{"compound": "gaseous LaCp3", "system": "name: tris(cyclopentadienyl)lanthanum", "method": "binary-encounter-Bethe (BEB) theory on Hartree-Fock orbitals with an ωB97M-V threshold", "remark": "not checked against measurements; its ionization threshold is unsure; Hartree-Fock's electronic state may differ from DFT's", "Maxwellian EII rate coefficient at kT_e = 2 eV [m³/s]": 2.1e-15, "Maxwellian EII rate coefficient at kT_e = 3 eV [m³/s]": 1.2e-14, "Maxwellian EII rate coefficient at kT_e = 5 eV [m³/s]": 6.4e-14, "Maxwellian EII rate coefficient at kT_e = 10 eV [m³/s]": 2.8e-13}
{"compound": "gaseous MoO2Cl2(NHMe2)", "system": "name: dichloro(dimethylamine)dioxomolybdenum", "method": "binary-encounter-Bethe (BEB) theory on Hartree-Fock orbitals with an ωB97M-V threshold", "remark": "not checked against measurements; Hartree-Fock's electronic state may differ from DFT's", "Maxwellian EII rate coefficient at kT_e = 2 eV [m³/s]": 2.2e-16, "Maxwellian EII rate coefficient at kT_e = 3 eV [m³/s]": 2.3e-15, "Maxwellian EII rate coefficient at kT_e = 5 eV [m³/s]": 1.9e-14, "Maxwellian EII rate coefficient at kT_e = 10 eV [m³/s]": 1.1e-13}
{"compound": "gaseous Ge(OH)(dmap)", "system": "name: (1-dimethylamino-2-propoxo)(hydroxo)germanium", "method": "binary-encounter-Bethe (BEB) theory on Hartree-Fock orbitals with an ωB97M-V threshold", "remark": "not checked against measurements", "Maxwellian EII rate coefficient at kT_e = 2 eV [m³/s]": 5.6e-16, "Maxwellian EII rate coefficient at kT_e = 3 eV [m³/s]": 4e-15, "Maxwellian EII rate coefficient at kT_e = 5 eV [m³/s]": 2.5e-14, "Maxwellian EII rate coefficient at kT_e = 10 eV [m³/s]": 1.3e-13}
{"compound": "gaseous TeH(SiMe3)", "system": "name: hydrido(trimethylsilyl)tellurium", "method": "binary-encounter-Bethe (BEB) theory on Hartree-Fock orbitals with an ωB97M-V threshold", "remark": "not checked against measurements", "Maxwellian EII rate coefficient at kT_e = 2 eV [m³/s]": 9.4e-16, "Maxwellian EII rate coefficient at kT_e = 3 eV [m³/s]": 5.9e-15, "Maxwellian EII rate coefficient at kT_e = 5 eV [m³/s]": 3.1e-14, "Maxwellian EII rate coefficient at kT_e = 10 eV [m³/s]": 1.4e-13}
{"compound": "gaseous MnBr", "system": "name: manganese monobromide", "method": "binary-encounter-Bethe (BEB) theory on Hartree-Fock orbitals with an ωB97M-V threshold", "remark": "not checked against measurements; Hartree-Fock's electronic state may differ from DFT's", "Maxwellian EII rate coefficient at kT_e = 2 eV [m³/s]": 6.5e-16, "Maxwellian EII rate coefficient at kT_e = 3 eV [m³/s]": 3.9e-15, "Maxwellian EII rate coefficient at kT_e = 5 eV [m³/s]": 1.9e-14, "Maxwellian EII rate coefficient at kT_e = 10 eV [m³/s]": 7.7e-14}
{"compound": "gaseous CI2", "system": "name: diiodomethylene", "method": "binary-encounter-Bethe (BEB) theory on Hartree-Fock orbitals with an ωB97M-V threshold", "remark": "not checked against measurements", "Maxwellian EII rate coefficient at kT_e = 2 eV [m³/s]": 6.7e-16, "Maxwellian EII rate coefficient at kT_e = 3 eV [m³/s]": 4.6e-15, "Maxwellian EII rate coefficient at kT_e = 5 eV [m³/s]": 2.5e-14, "Maxwellian EII rate coefficient at kT_e = 10 eV [m³/s]": 1.1e-13}
{"compound": "gaseous GeMe3I", "system": "name: iodotrimethylgermane", "method": "binary-encounter-Bethe (BEB) theory on Hartree-Fock orbitals with an ωB97M-V threshold", "remark": "not checked against measurements", "Maxwellian EII rate coefficient at kT_e = 2 eV [m³/s]": 8.6e-16, "Maxwellian EII rate coefficient at kT_e = 3 eV [m³/s]": 5.7e-15, "Maxwellian EII rate coefficient at kT_e = 5 eV [m³/s]": 3.2e-14, "Maxwellian EII rate coefficient at kT_e = 10 eV [m³/s]": 1.4e-13}
{"compound": "gaseous InH3(SMe2)", "system": "name: (dimethyl sulfide)trihydridoindium", "method": "binary-encounter-Bethe (BEB) theory on Hartree-Fock orbitals with an ωB97M-V threshold", "remark": "not checked against measurements", "Maxwellian EII rate coefficient at kT_e = 2 eV [m³/s]": 5.2e-16, "Maxwellian EII rate coefficient at kT_e = 3 eV [m³/s]": 3.8e-15, "Maxwellian EII rate coefficient at kT_e = 5 eV [m³/s]": 2.3e-14, "Maxwellian EII rate coefficient at kT_e = 10 eV [m³/s]": 1.1e-13}
{"compound": "gaseous HfBr3", "system": "name: hafnium tribromide", "method": "binary-encounter-Bethe (BEB) theory on Hartree-Fock orbitals with an ωB97M-V threshold", "remark": "not checked against measurements; Hartree-Fock's electronic state may differ from DFT's", "Maxwellian EII rate coefficient at kT_e = 2 eV [m³/s]": 5.6e-16, "Maxwellian EII rate coefficient at kT_e = 3 eV [m³/s]": 4.3e-15, "Maxwellian EII rate coefficient at kT_e = 5 eV [m³/s]": 2.6e-14, "Maxwellian EII rate coefficient at kT_e = 10 eV [m³/s]": 1.3e-13}
{"compound": "gaseous thd", "system": "name: the neutral radical of the 2,2,6,6-tetramethyl-3,5-heptanedionato ligand", "method": "binary-encounter-Bethe (BEB) theory on Hartree-Fock orbitals with an ωB97M-V threshold", "remark": "not checked against measurements", "Maxwellian EII rate coefficient at kT_e = 2 eV [m³/s]": 2.8e-16, "Maxwellian EII rate coefficient at kT_e = 3 eV [m³/s]": 3e-15, "Maxwellian EII rate coefficient at kT_e = 5 eV [m³/s]": 2.5e-14, "Maxwellian EII rate coefficient at kT_e = 10 eV [m³/s]": 1.6e-13}
{"compound": "gaseous Sn(allyl)", "system": "name: (allyl)tin", "method": "binary-encounter-Bethe (BEB) theory on Hartree-Fock orbitals with an ωB97M-V threshold", "remark": "not checked against measurements", "Maxwellian EII rate coefficient at kT_e = 2 eV [m³/s]": 1.9e-15, "Maxwellian EII rate coefficient at kT_e = 3 eV [m³/s]": 8.4e-15, "Maxwellian EII rate coefficient at kT_e = 5 eV [m³/s]": 3.3e-14, "Maxwellian EII rate coefficient at kT_e = 10 eV [m³/s]": 1.2e-13}
{"compound": "gaseous CF3SO3H", "system": "name: trifluoromethanesulfonic acid", "method": "binary-encounter-Bethe (BEB) theory on Hartree-Fock orbitals with an ωB97M-V threshold", "remark": "not checked against measurements", "Maxwellian EII rate coefficient at kT_e = 2 eV [m³/s]": 2.7e-17, "Maxwellian EII rate coefficient at kT_e = 3 eV [m³/s]": 4e-16, "Maxwellian EII rate coefficient at kT_e = 5 eV [m³/s]": 4.5e-15, "Maxwellian EII rate coefficient at kT_e = 10 eV [m³/s]": 3.7e-14}
{"compound": "gaseous Ru(CO)3(thf)", "system": "name: tricarbonyl(tetrahydrofuran)ruthenium", "method": "binary-encounter-Bethe (BEB) theory on Hartree-Fock orbitals with an ωB97M-V threshold", "remark": "not checked against measurements; Hartree-Fock's electronic state may differ from DFT's", "Maxwellian EII rate coefficient at kT_e = 2 eV [m³/s]": 9.6e-16, "Maxwellian EII rate coefficient at kT_e = 3 eV [m³/s]": 5.6e-15, "Maxwellian EII rate coefficient at kT_e = 5 eV [m³/s]": 3e-14, "Maxwellian EII rate coefficient at kT_e = 10 eV [m³/s]": 1.5e-13}
{"compound": "gaseous Ir(Me-amd)(C2H4)2", "system": "name: (N,N'-dimethylacetamidinato)bis(ethylene)iridium", "method": "binary-encounter-Bethe (BEB) theory on Hartree-Fock orbitals with an ωB97M-V threshold", "remark": "not checked against measurements; Hartree-Fock's electronic state may differ from DFT's", "Maxwellian EII rate coefficient at kT_e = 2 eV [m³/s]": 1.5e-15, "Maxwellian EII rate coefficient at kT_e = 3 eV [m³/s]": 9e-15, "Maxwellian EII rate coefficient at kT_e = 5 eV [m³/s]": 4.8e-14, "Maxwellian EII rate coefficient at kT_e = 10 eV [m³/s]": 2.3e-13}
{"compound": "gaseous AlH2(NEt2)", "system": "name: (diethylamido)dihydridoaluminium", "method": "binary-encounter-Bethe (BEB) theory on Hartree-Fock orbitals with an ωB97M-V threshold", "remark": "not checked against measurements", "Maxwellian EII rate coefficient at kT_e = 2 eV [m³/s]": 4.7e-16, "Maxwellian EII rate coefficient at kT_e = 3 eV [m³/s]": 3.5e-15, "Maxwellian EII rate coefficient at kT_e = 5 eV [m³/s]": 2.2e-14, "Maxwellian EII rate coefficient at kT_e = 10 eV [m³/s]": 1.2e-13}
{"compound": "gaseous BH(OiPr)", "system": "name: hydrido(isopropoxo)boron", "method": "binary-encounter-Bethe (BEB) theory on Hartree-Fock orbitals with an ωB97M-V threshold", "remark": "not checked against measurements", "Maxwellian EII rate coefficient at kT_e = 2 eV [m³/s]": 3.8e-16, "Maxwellian EII rate coefficient at kT_e = 3 eV [m³/s]": 2.3e-15, "Maxwellian EII rate coefficient at kT_e = 5 eV [m³/s]": 1.4e-14, "Maxwellian EII rate coefficient at kT_e = 10 eV [m³/s]": 7.2e-14}
{"compound": "gaseous GeOBr", "system": "name: bromooxogermanium", "method": "binary-encounter-Bethe (BEB) theory on Hartree-Fock orbitals with an ωB97M-V threshold", "remark": "not checked against measurements; its ionization threshold is unsure", "Maxwellian EII rate coefficient at kT_e = 2 eV [m³/s]": 2.2e-16, "Maxwellian EII rate coefficient at kT_e = 3 eV [m³/s]": 1.8e-15, "Maxwellian EII rate coefficient at kT_e = 5 eV [m³/s]": 1.2e-14, "Maxwellian EII rate coefficient at kT_e = 10 eV [m³/s]": 6e-14}
{"compound": "gaseous Zn(iBu)", "system": "name: isobutylzinc", "method": "binary-encounter-Bethe (BEB) theory on Hartree-Fock orbitals with an ωB97M-V threshold", "remark": "not checked against measurements", "Maxwellian EII rate coefficient at kT_e = 2 eV [m³/s]": 8.7e-16, "Maxwellian EII rate coefficient at kT_e = 3 eV [m³/s]": 4.6e-15, "Maxwellian EII rate coefficient at kT_e = 5 eV [m³/s]": 2.3e-14, "Maxwellian EII rate coefficient at kT_e = 10 eV [m³/s]": 1e-13}
{"compound": "gaseous SiCl2(CO)", "system": "name: carbonyldichlorosilicon", "method": "binary-encounter-Bethe (BEB) theory on Hartree-Fock orbitals with an ωB97M-V threshold", "remark": "not checked against measurements", "Maxwellian EII rate coefficient at kT_e = 2 eV [m³/s]": 2.9e-16, "Maxwellian EII rate coefficient at kT_e = 3 eV [m³/s]": 2.4e-15, "Maxwellian EII rate coefficient at kT_e = 5 eV [m³/s]": 1.6e-14, "Maxwellian EII rate coefficient at kT_e = 10 eV [m³/s]": 8.2e-14}
{"compound": "gaseous RhCl4", "system": "name: rhodium tetrachloride", "method": "binary-encounter-Bethe (BEB) theory on Hartree-Fock orbitals with an ωB97M-V threshold", "remark": "not checked against measurements; its ionization threshold is unsure; Hartree-Fock's electronic state may differ from DFT's", "Maxwellian EII rate coefficient at kT_e = 2 eV [m³/s]": 1.8e-16, "Maxwellian EII rate coefficient at kT_e = 3 eV [m³/s]": 2e-15, "Maxwellian EII rate coefficient at kT_e = 5 eV [m³/s]": 1.6e-14, "Maxwellian EII rate coefficient at kT_e = 10 eV [m³/s]": 9.7e-14}
{"compound": "gaseous WI2", "system": "name: tungsten diiodide", "method": "binary-encounter-Bethe (BEB) theory on Hartree-Fock orbitals with an ωB97M-V threshold", "remark": "not checked against measurements; Hartree-Fock's electronic state may differ from DFT's", "Maxwellian EII rate coefficient at kT_e = 2 eV [m³/s]": 8.7e-16, "Maxwellian EII rate coefficient at kT_e = 3 eV [m³/s]": 6.1e-15, "Maxwellian EII rate coefficient at kT_e = 5 eV [m³/s]": 3.3e-14, "Maxwellian EII rate coefficient at kT_e = 10 eV [m³/s]": 1.4e-13}
{"compound": "gaseous Mo(NtBu)(NMe2)", "system": "name: (tert-butylimido)(dimethylamido)molybdenum", "method": "binary-encounter-Bethe (BEB) theory on Hartree-Fock orbitals with an ωB97M-V threshold", "remark": "not checked against measurements; Hartree-Fock's electronic state may differ from DFT's", "Maxwellian EII rate coefficient at kT_e = 2 eV [m³/s]": 1e-15, "Maxwellian EII rate coefficient at kT_e = 3 eV [m³/s]": 6.3e-15, "Maxwellian EII rate coefficient at kT_e = 5 eV [m³/s]": 3.6e-14, "Maxwellian EII rate coefficient at kT_e = 10 eV [m³/s]": 1.8e-13}
{"compound": "gaseous ZrCl(NH2)", "system": "name: amidochlorozirconium", "method": "binary-encounter-Bethe (BEB) theory on Hartree-Fock orbitals with an ωB97M-V threshold", "remark": "not checked against measurements; Hartree-Fock's electronic state may differ from DFT's; a ground state's spin is unsure", "Maxwellian EII rate coefficient at kT_e = 2 eV [m³/s]": 1.1e-15, "Maxwellian EII rate coefficient at kT_e = 3 eV [m³/s]": 5.4e-15, "Maxwellian EII rate coefficient at kT_e = 5 eV [m³/s]": 2.4e-14, "Maxwellian EII rate coefficient at kT_e = 10 eV [m³/s]": 9.6e-14}
{"compound": "gaseous C2H3Cl", "system": "name: chloroethylene", "method": "binary-encounter-Bethe (BEB) theory on Hartree-Fock orbitals with an ωB97M-V threshold", "remark": "not checked against measurements", "Maxwellian EII rate coefficient at kT_e = 2 eV [m³/s]": 1.7e-16, "Maxwellian EII rate coefficient at kT_e = 3 eV [m³/s]": 1.5e-15, "Maxwellian EII rate coefficient at kT_e = 5 eV [m³/s]": 9.8e-15, "Maxwellian EII rate coefficient at kT_e = 10 eV [m³/s]": 5.3e-14}
{"compound": "gaseous FeMe2", "system": "name: dimethyliron", "method": "binary-encounter-Bethe (BEB) theory on Hartree-Fock orbitals with an ωB97M-V threshold", "remark": "not checked against measurements; Hartree-Fock's electronic state may differ from DFT's", "Maxwellian EII rate coefficient at kT_e = 2 eV [m³/s]": 2.9e-16, "Maxwellian EII rate coefficient at kT_e = 3 eV [m³/s]": 2.2e-15, "Maxwellian EII rate coefficient at kT_e = 5 eV [m³/s]": 1.4e-14, "Maxwellian EII rate coefficient at kT_e = 10 eV [m³/s]": 7e-14}
{"compound": "gaseous C6H6", "system": "name: benzene", "method": "binary-encounter-Bethe (BEB) theory on Hartree-Fock orbitals with an ωB97M-V threshold", "remark": "not checked against measurements", "Maxwellian EII rate coefficient at kT_e = 2 eV [m³/s]": 4.4e-16, "Maxwellian EII rate coefficient at kT_e = 3 eV [m³/s]": 3.1e-15, "Maxwellian EII rate coefficient at kT_e = 5 eV [m³/s]": 1.8e-14, "Maxwellian EII rate coefficient at kT_e = 10 eV [m³/s]": 8.9e-14}
{"compound": "gaseous SiH(OEt)", "system": "name: ethoxohydridosilicon", "method": "binary-encounter-Bethe (BEB) theory on Hartree-Fock orbitals with an ωB97M-V threshold", "remark": "not checked against measurements", "Maxwellian EII rate coefficient at kT_e = 2 eV [m³/s]": 4.1e-16, "Maxwellian EII rate coefficient at kT_e = 3 eV [m³/s]": 2.7e-15, "Maxwellian EII rate coefficient at kT_e = 5 eV [m³/s]": 1.5e-14, "Maxwellian EII rate coefficient at kT_e = 10 eV [m³/s]": 7.5e-14}
{"compound": "gaseous ZrOCl", "system": "name: chlorooxozirconium", "method": "binary-encounter-Bethe (BEB) theory on Hartree-Fock orbitals with an ωB97M-V threshold", "remark": "not checked against measurements; Hartree-Fock's electronic state may differ from DFT's", "Maxwellian EII rate coefficient at kT_e = 2 eV [m³/s]": 6.3e-16, "Maxwellian EII rate coefficient at kT_e = 3 eV [m³/s]": 3.4e-15, "Maxwellian EII rate coefficient at kT_e = 5 eV [m³/s]": 1.7e-14, "Maxwellian EII rate coefficient at kT_e = 10 eV [m³/s]": 7.3e-14}
{"compound": "gaseous NiO(OH)", "system": "name: hydroxooxonickel", "method": "binary-encounter-Bethe (BEB) theory on Hartree-Fock orbitals with an ωB97M-V threshold", "remark": "not checked against measurements; its ionization threshold is unsure; Hartree-Fock's electronic state may differ from DFT's", "Maxwellian EII rate coefficient at kT_e = 2 eV [m³/s]": 7e-17, "Maxwellian EII rate coefficient at kT_e = 3 eV [m³/s]": 6.9e-16, "Maxwellian EII rate coefficient at kT_e = 5 eV [m³/s]": 5.3e-15, "Maxwellian EII rate coefficient at kT_e = 10 eV [m³/s]": 3.2e-14}
{"compound": "gaseous SiF3(NEt2)", "system": "name: (diethylamino)trifluorosilane", "method": "binary-encounter-Bethe (BEB) theory on Hartree-Fock orbitals with an ωB97M-V threshold", "remark": "not checked against measurements", "Maxwellian EII rate coefficient at kT_e = 2 eV [m³/s]": 2.1e-16, "Maxwellian EII rate coefficient at kT_e = 3 eV [m³/s]": 1.8e-15, "Maxwellian EII rate coefficient at kT_e = 5 eV [m³/s]": 1.4e-14, "Maxwellian EII rate coefficient at kT_e = 10 eV [m³/s]": 8.8e-14}
{"compound": "gaseous MoCl4(NH2)", "system": "name: amidotetrachloromolybdenum", "method": "binary-encounter-Bethe (BEB) theory on Hartree-Fock orbitals with an ωB97M-V threshold", "remark": "not checked against measurements; its ionization threshold is unsure; Hartree-Fock's electronic state may differ from DFT's", "Maxwellian EII rate coefficient at kT_e = 2 eV [m³/s]": 3.5e-16, "Maxwellian EII rate coefficient at kT_e = 3 eV [m³/s]": 3.2e-15, "Maxwellian EII rate coefficient at kT_e = 5 eV [m³/s]": 2.3e-14, "Maxwellian EII rate coefficient at kT_e = 10 eV [m³/s]": 1.2e-13}
{"compound": "gaseous Mo(CO)4(N2)", "system": "name: tetracarbonyl(dinitrogen)molybdenum", "method": "binary-encounter-Bethe (BEB) theory on Hartree-Fock orbitals with an ωB97M-V threshold", "remark": "not checked against measurements; its ionization threshold is unsure; Hartree-Fock's electronic state may differ from DFT's", "Maxwellian EII rate coefficient at kT_e = 2 eV [m³/s]": 9.5e-16, "Maxwellian EII rate coefficient at kT_e = 3 eV [m³/s]": 5.2e-15, "Maxwellian EII rate coefficient at kT_e = 5 eV [m³/s]": 2.6e-14, "Maxwellian EII rate coefficient at kT_e = 10 eV [m³/s]": 1.2e-13}